* tetragonal YScN2 (P4/mmm), (110) facet, 9.4 Å film: DFT (PBEsol) ionization energy 3.2 eV
* Co (Fm-3m), (111) surface, 10.0 Å film: DFT-LDA work function 5.2 eV; vs experiment: Co (fcc, Fm-3m): work function = 5 eV
* FePdNi2 (I4/mmm): EAM (force field) bulk modulus 148 GPa
* rh-indium sesquioxide, (0001) facet, 12.1 Å film: DFT (PBEsol) surface energy 1.2 J/m²
* trigonal Hf2S3Se (P3m1), neutral Se monovacancy, 24-atom cell: SCAN (remark: doubtful: the moment doesn't fit the electron count, so bands are partly filled on this k-mesh) net spin moment of the cell 1.153 μB, largest spin moment on one atom 0.166 μB
* TaNbAsP (Imm2), (010) surface, 3.4 Å film: SevenNet-0 (machine-learned potential) surface energy 1.5 J/m²
* orthorhombic WMo2Si6 (C222): PET-MAD-S 1.6 (machine-learned potential) bulk modulus 187 GPa
* GaAl2N3 (Cm), neutral H interstitial, 24-atom cell, from the pure elements: DFT (PBE) formation energy 3.4 eV
* TiCoNi2Al2 (Amm2), (010) surface, 6.2 Å film: DFT (PBEsol) surface energy 1.9 J/m²
* SrS2 (I4/mcm), neutral S vacancy, 24-atom cell, S-rich: r2SCAN meta-GGA formation energy 1.3 eV
* alpha-thorium orthosilicate: DFT-LDA mean electronic relative permittivity 3.747, long-wavelength refractive index (mean over directions) 1.936, birefringence (extraordinary less ordinary index) 0.059; vs experiment: refractive index = 1.8 (thorite, at 589 nm)
* SnPbSeTe (P4/nmm): DFT (PBE) (remark: doubtful: it includes the strain energy of another functional's geometry) formation energy -0.4 eV per atom